Crystal	Space group	Method	Result
C15H17NO2	P-1	r²SCAN + spin-orbit coupling	spin splitting of the valence band 0.00 meV; spin-splitting coefficient α_VB 0.00 eV Å; spin-splitting energy ΔE (CB) 0.00 meV; spin-splitting parameter α of the conduction band 0.00 eV Å
BS2F3	C2/c, No. 15	r²SCAN+rVV10 shifted to the HSE06 gap	static refractive index n(0) 1.80; ion-clamped dielectric constant 3.25; index of refraction at 589 nm 1.89; optical anisotropy Δn in the long-wavelength limit 0.541; Δn(589 nm) 0.701; direct-transition absorption onset at α = 1 × 10⁴ cm⁻¹ 3.37 eV
SrEuAsBr	R3m, No. 160	DFT-HSE06	calculated lowest direct bandgap 1.46 eV
Rh4Ir3Zn	C2/m, No. 12	DFT-r2SCAN	elastic constant C11 501 GPa; elastic constant C12 212 GPa; elastic constant C13 159 GPa; elastic constant C22 460 GPa; elastic constant C23 205 GPa; elastic constant C33 501 GPa
EuIr2Ge2	I4/mmm	DFT-r2SCAN	rigidity modulus 80.1 GPa; modulus of elasticity in tension 198 GPa; Poisson's ratio 0.24; volumetric mass density 12.3 g/cc; B 122 GPa; Ranganathan–Ostoja-Starzewski anisotropy index 0.20
CaCuP2	Cmcm	DFT-r2SCAN	heat of formation -0.67 eV per atom
CaMgZn	Pnma	DFT-r2SCAN	elastic constant C44 37.4 GPa; elastic constant C55 16.1 GPa; elastic constant C66 31.3 GPa
LaIrCu4	Cmmm, No. 65	DFT-r2SCAN	Cu 3d electron count per atom (filled states) 9.7; DOS-weighted average of E − E_F over occupied Cu 3d states -3.22 eV
SrPd2Au3	P6/mmm, No. 191	DFT-r2SCAN	average net Bader charge per Sr atom 1.48 e; average net Bader charge per Pd atom -0.24 e; average net Bader charge per Au atom -0.33 e
YPtCuGa2	P4/nmm, No. 129	DFT-r2SCAN	ρλ product along the least favorable axis 18.4 ×10⁻¹⁶ Ω m²
Ba3InTe2O9	P-3m1	DFT-r2SCAN	Ba 5p electron count per atom (filled states) 5.9; DOS-weighted average of E − E_F over occupied Ba 5p states -13.30 eV; In 5s electron count per atom (filled states) 0.6; DOS-weighted average of E − E_F over occupied In 5s states -6.96 eV; In 5p electron count per atom (filled states) 0.7; DOS-weighted average of E − E_F over occupied In 5p states -5.75 eV
Ba2SrSb2	P21/c	r²SCAN+rVV10 shifted to the HSE06 gap	refractive index (589 nm, nearly ⊥ bc plane) 3.51; refractive index at 589 nm for light polarized along b 3.55; index of refraction at 589 nm for light polarized 9° from the c-axis 3.86
Ba2MgRhO6	Fm-3m, No. 225	DFT-r2SCAN	average spin moment m_s per Rh site including the moments it induces 2.84 μB
YbTe3O8	P-1	DFT-r2SCAN	total magnetic moment per atom 0.00 μB/atom
Ag7Zr6F31	R-3, No. 148	DFT-r2SCAN	elastic constant C15 1.6 GPa
Sc3TaRh12	P4/mmm	DFT-r2SCAN	heat of formation -0.65 eV per atom